First-principles data

According to MACE-MPA-0 (machine-learned potential), Cd2SSe [P3m1] (under biaxial strain of -1.5% in the (11-20) plane) (remark: without LO-TO splitting) has a maximum zone-center phonon frequency (no LO-TO splitting) of 245 cm-1.
According to MEAM (force field), Fe4Co3Ni [P4/mmm] (remark: without LO-TO splitting) has a maximum zone-center phonon frequency (no LO-TO splitting) of 284 cm-1.
According to PBEsol, ZnHgS2 [P-4m2] (+1.5% uniaxial strain parallel to [100]) (remark: without LO-TO splitting) has a maximum zone-center phonon frequency (no LO-TO splitting) of 296 cm-1.
According to LDA, an atomically thin sheet of InBiPBr (biaxial strain ε∥ = +2%) (remark: without LO-TO splitting) has a maximum zone-center phonon frequency (no LO-TO splitting) of 253 cm-1.
According to PET-MAD-S 1.6 (machine-learned potential), an atomically thin sheet of HfSTe (biaxial strain ε∥ = +1%) (remark: without LO-TO splitting) has a maximum zone-center phonon frequency (no LO-TO splitting) of 274 cm-1.
According to PBE, IrCoSi2 [P4/mmm] (remark: without LO-TO splitting) has a maximum zone-center phonon frequency (no LO-TO splitting) of 432 cm-1.
At the PBE level, Al3AsSb2 [P3m1] (+3% biaxial strain parallel to (11-20), zero out-of-plane strain) (remark: without LO-TO splitting) shows a maximum zone-center phonon frequency (no LO-TO splitting) of 315 cm-1.
At the PBEsol level, Ca2Ir2O5 [Pbam] (remark: without LO-TO splitting) shows a maximum zone-center phonon frequency (no LO-TO splitting) of 670 cm-1.
At the PET-OMat-S (machine-learned potential) level, SrCaAsI [Pmm2] (remark: without LO-TO splitting) shows a maximum zone-center phonon frequency (no LO-TO splitting) of 228 cm-1.
At the rev-vdW-DF2 level, InGaAsSb [Pmm2] (on the lattice of InGaPSb) (remark: without LO-TO splitting) shows a maximum zone-center phonon frequency (no LO-TO splitting) of 251 cm-1.
At the PBE level, L10 NiCu [P4/mmm] (+3% biaxial strain in the (100) plane) (remark: without LO-TO splitting) shows a maximum zone-center phonon frequency (no LO-TO splitting) of 245 cm-1.
According to SevenNet-l3i5 (machine-learned potential), Nb2GeC [P3m1] (remark: without LO-TO splitting) has a maximum zone-center phonon frequency (no LO-TO splitting) of 741 cm-1.
According to SevenNet-l3i5 (machine-learned potential), CsCl-type NiGa (remark: without LO-TO splitting) has a maximum zone-center phonon frequency (no LO-TO splitting) of 189 cm-1.
According to PBE+D3, CdZnSe2 [P3m1] (remark: without LO-TO splitting) has a maximum zone-center phonon frequency (no LO-TO splitting) of 211 cm-1.
According to SevenNet-0 (machine-learned potential), Ca2Al3As3 [P4mm] (remark: without LO-TO splitting) has a maximum zone-center phonon frequency (no LO-TO splitting) of 265 cm-1.
At the PET-MAD-S 1.6 (machine-learned potential) level, La2F3Br3 [P-6] (remark: without LO-TO splitting) shows a maximum zone-center phonon frequency (no LO-TO splitting) of 339 cm-1.